Computed values

crystal  case  method  remark  result
Si dangling bond (backed by two O and one Si) with added Cl near the interface of SiO2 on Si(110)  within non-crystalline SiO₂, 1.4 Å from interface no. 1  HSE06  one site in one model; the site was built around H, so may be tight; a lower structure may be missing; not checked against measurements  Cl binding energy at fixed charge state q = 0 (free-atom reference, positive = bound) 4.05 eV; Cl binding energy with respect to the isolated atom, Fermi energy at the valence-band edge of Si (positive if binding is favourable) 3.43 eV; binding energy relative to an isolated Cl atom with the Fermi level at Si midgap (positive = bound) 3.99 eV; Cl binding energy with respect to the isolated atom, Fermi energy at the conduction-band edge of Si (positive if binding is favourable) 4.05 eV
Si dangling bond (backed by three N) with added Cl near the interface of SiO2 on Si3N4  within non-crystalline Si₃N₄, 2.0 Å from interface no. 1  r²SCAN  one site in one model; the site was built around H, so may be tight; a lower structure may be missing; not checked against measurements  Cl binding energy at fixed charge state q = 0 (free-atom reference, positive = bound) 4.62 eV; energy released on binding a free Cl atom, with the Fermi level at the valence-band maximum of amorphous Si₃N₄ 4.21 eV; E_b(Cl) at E_F = midgap of a-Si₃N₄ (vs. free Cl atom, E_b > 0 means bound) 4.62 eV; energy gain on capture of a free Cl atom (positive if bound), Fermi level at the a-Si₃N₄ conduction band minimum 3.28 eV
missing O atom with Cl added, near the boundary of amorphous SiO₂ on amorphous InGaZnO₄  within non-crystalline SiO₂, 0.3 Å from interface no. 1  r²SCAN  one site in one model; not checked against measurements  Cl binding energy at fixed charge state q = +1 (free-atom reference, positive = bound) 3.67 eV
missing O atom with Cl added, near the boundary of amorphous Al₂O₃ on amorphous InGa₃Zn₂O₈  within non-crystalline Al₂O₃, 0.7 Å from interface no. 1  HSE06  one site in one model; not checked against measurements  Cl binding energy at fixed charge state q = +1 (free-atom reference, positive = bound) 4.18 eV
silicon dangling bond (three oxygen neighbors) with added chlorine near the interface between SiO₂ and the polar faces of 4H-SiC  4.6 Å into the amorphous SiO₂ from interface 1, the Si face (0001) of 4H-SiC against SiO₂  HISS  one site in one model; the site was built around H, so may be tight; a lower structure may be missing; not checked against measurements  Cl binding energy at fixed charge state q = 0 (free-atom reference, positive = bound) 4.70 eV; binding energy relative to an isolated Cl atom (positive if bound) with the Fermi level at the 4H-SiC valence band maximum 2.29 eV; Cl binding energy relative to the gas-phase atom (positive when bound, E_F midway between the VBM and CBM of 4H-SiC) 4.13 eV; energy cost of removing the bound Cl as a free atom with E_F at the conduction band edge of 4H-SiC 4.65 eV
Si dangling bond (backed by two N and one O) with added Cl near the interface of Si4O5N2 on Si(001)  within non-crystalline Si₄O₅N₂, 1.9 Å from interface no. 1  HISS  one site in one model; the site was built around H, so may be tight; a lower structure may be missing; not checked against measurements  Cl binding energy at fixed charge state q = 0 (free-atom reference, positive = bound) 4.41 eV; Cl binding energy with respect to the isolated atom, Fermi energy at the valence-band edge of Si (positive if binding is favourable) 3.12 eV; binding energy relative to an isolated Cl atom with the Fermi level at Si midgap (positive = bound) 3.82 eV; Cl binding energy with respect to the isolated atom, Fermi energy at the conduction-band edge of Si (positive if binding is favourable) 4.41 eV
a Si dangling bond (backed by two Ge and one O) with added Cl near the interface of HfO2/SiO2 on Si0.75Ge0.25(001) strained to Si  0.4 Å into the Si0.75Ge0.25 from interface 4, the lower (001) face of Si0.75Ge0.25 against SiO2  HSE06  one site in one model; the site was built around H, so may be tight; a lower structure may be missing; not checked against measurements  Cl binding energy at fixed charge state q = 0 (free-atom reference, positive = bound) 4.35 eV; binding energy of Cl in the p-type limit (E_F at the Si₀.₇₅Ge₀.₂₅ VBM, free-atom reference, positive if bound) 4.35 eV; energy cost of removing the bound Cl as a free atom with E_F at mid-gap of Si₀.₇₅Ge₀.₂₅ 4.35 eV; binding energy relative to an isolated Cl atom with the Fermi level at the conduction band minimum of Si₀.₇₅Ge₀.₂₅ (positive = bound) 4.13 eV
In dangling bond (backed by two As and one O) with added Cl near the interface of HfO2 on In-terminated InAs(001)  0.2 Å from interface 1 into the InAs, whose upper (001) face is cation-terminated and abuts HfO₂  HSE06  one site in one model; the site was built around H, so may be tight; a lower structure may be missing; the passivant also bonds to other atoms; not checked against measurements  Cl binding energy at fixed charge state q = 0 (free-atom reference, positive = bound) 3.31 eV; binding energy of Cl in the p-type limit (E_F at the InAs VBM, free-atom reference, positive if bound) 2.30 eV; energy cost of removing the bound Cl as a free atom with E_F at mid-gap of InAs 2.43 eV; binding energy relative to an isolated Cl atom with the Fermi level at the conduction band minimum of InAs (positive = bound) 2.55 eV
trivalent silicon center (three Si-Si back bonds) plus added chlorine near the (001) Si/HfO₂ boundary  depth 0.6 Å in the Si, upper (001) face against HfO₂, interface 1  HSE06  one site in one model; the site was built around H, so may be tight; a lower structure may be missing; not checked against measurements  Cl binding energy at fixed charge state q = 0 (free-atom reference, positive = bound) 3.04 eV; binding energy relative to an isolated Cl atom with the Fermi level at Si midgap (positive = bound) 3.04 eV; Cl binding energy with respect to the isolated atom, Fermi energy at the conduction-band edge of Si (positive if binding is favourable) 2.77 eV
a Si dangling bond (backed by two O and one Si) with added Cl near the interface of SiO2 on Si0.75Ge0.25(110) strained to Si  1.4 Å into the amorphous SiO2 from interface 1  r²SCAN  one site in one model; the site was built around H, so may be tight; a lower structure may be missing; not checked against measurements  Cl binding energy at fixed charge state q = 0 (free-atom reference, positive = bound) 4.20 eV; binding energy of Cl in the p-type limit (E_F at the Si₀.₇₅Ge₀.₂₅ VBM, free-atom reference, positive if bound) 4.16 eV; energy cost of removing the bound Cl as a free atom with E_F at mid-gap of Si₀.₇₅Ge₀.₂₅ 4.20 eV; binding energy relative to an isolated Cl atom with the Fermi level at the conduction band minimum of Si₀.₇₅Ge₀.₂₅ (positive = bound) 4.20 eV
missing O atom with Cl added, near the boundary of amorphous Al₂O₃ on amorphous InGaZnO₄  within non-crystalline Al₂O₃, 0.4 Å from interface no. 2  HISS  one site in one model; includes a wider rearrangement of the stack; an unsure charge correction; a lower structure may be missing; not checked against measurements  energy released on binding a free Cl atom, with the Fermi level at the valence-band maximum of amorphous InGaZnO₄ -1.58 eV; E_b(Cl) at E_F = midgap of a-InGaZnO₄ (vs. free Cl atom, E_b > 0 means bound) 0.20 eV; energy gain on capture of a free Cl atom (positive if bound), Fermi level at the a-InGaZnO₄ conduction band minimum 1.98 eV
trivalent silicon center (three Si-Si back bonds) plus added chlorine near the (001) Si/Al₂O₃ boundary  depth 0.9 Å in the Si, upper (001) face against Al₂O₃, interface 1  r²SCAN  one site in one model; the site was built around H, so may be tight; a lower structure may be missing; the passivant also bonds to other atoms; not checked against measurements  Cl binding energy at fixed charge state q = 0 (free-atom reference, positive = bound) 2.63 eV; Cl binding energy with respect to the isolated atom, Fermi energy at the valence-band edge of Si (positive if binding is favourable) 2.63 eV; binding energy relative to an isolated Cl atom with the Fermi level at Si midgap (positive = bound) 2.63 eV; Cl binding energy with respect to the isolated atom, Fermi energy at the conduction-band edge of Si (positive if binding is favourable) 2.25 eV